1. Sc4CuGa [Cm]: r2SCAN avg. Bader charge (Sc) 1.00 e, avg. Bader charge (Cu) -2.06 e, avg. Bader charge (Ga) -1.93 e
2. C10H4F4O2 [P-1]: r2SCAN+rVV10 avg. Bader charge (C) 0.32 e, avg. Bader charge (H) 0.43 e, avg. Bader charge (O) -1.14 e, avg. Bader charge (F) -0.67 e
3. Rb2PtI4Br2 [I4/mmm]: r2SCAN+rVV10 avg. Bader charge (Rb) 0.85 e, avg. Bader charge (Pt) 0.32 e, avg. Bader charge (I) -0.29 e, avg. Bader charge (Br) -0.43 e
4. K2TlAcO4 [P2/m]: r2SCAN avg. Bader charge (K) 0.82 e, avg. Bader charge (Tl) 1.41 e, avg. Bader charge (Ac) 2.19 e, avg. Bader charge (O) -1.31 e
5. Ti2Pd4Cu3 [C2/m]: r2SCAN avg. Bader charge (Ti) 1.53 e, avg. Bader charge (Pd) -0.68 e, avg. Bader charge (Cu) -0.12 e
6. La2AlSi2 [P4/mbm]: r2SCAN avg. Bader charge (La) 1.26 e, avg. Bader charge (Al) 0.26 e, avg. Bader charge (Si) -1.39 e
7. AlTeS3 [P21/c]: r2SCAN+rVV10 avg. Bader charge (Al) 2.34 e, avg. Bader charge (Te) 0.97 e, avg. Bader charge (S) -1.10 e
8. NaPb2OsO6 [P21/c]: r2SCAN avg. Bader charge (Na) 0.88 e, avg. Bader charge (Pb) 1.51 e, avg. Bader charge (Os) 2.65 e, avg. Bader charge (O) -1.09 e
9. RbV2SbO8 [C2/m]: r2SCAN avg. Bader charge (Rb) 0.91 e, avg. Bader charge (V) 2.28 e, avg. Bader charge (Sb) 3.18 e, avg. Bader charge (O) -1.08 e
10. CsKTlCl3 [P21/m]: r2SCAN+rVV10 avg. Bader charge (Cs) 0.85 e, avg. Bader charge (K) 0.86 e, avg. Bader charge (Tl) 0.69 e, avg. Bader charge (Cl) -0.80 e
11. Y6P5S [C2/m]: r2SCAN avg. Bader charge (Y) 1.85 e, avg. Bader charge (P) -1.92 e, avg. Bader charge (S) -1.52 e
12. Lu6SeO12 [R-3]: r2SCAN avg. Bader charge (Lu) 2.21 e, avg. Bader charge (Se) 2.81 e, avg. Bader charge (O) -1.34 e
13. HfMnCo4 [F-43m]: r2SCAN avg. Bader charge (Hf) 1.56 e, avg. Bader charge (Mn) 0.44 e, avg. Bader charge (Co) -0.50 e
14. NiRh2Ir [P4mm]: r2SCAN avg. Bader charge (Ni) 0.25 e, avg. Bader charge (Rh) -0.03 e, avg. Bader charge (Ir) -0.20 e
15. C28H28MnN6O12 [P-1]: r2SCAN+rVV10 avg. Bader charge (N) -1.37 e, avg. Bader charge (H) 0.32 e, avg. Bader charge (Mn) 1.56 e, avg. Bader charge (C) 0.46 e, avg. Bader charge (O) -1.27 e
16. Ag3I2Cl [P3m1]: r2SCAN+rVV10 avg. Bader charge (Ag) 0.41 e, avg. Bader charge (I) -0.32 e, avg. Bader charge (Cl) -0.59 e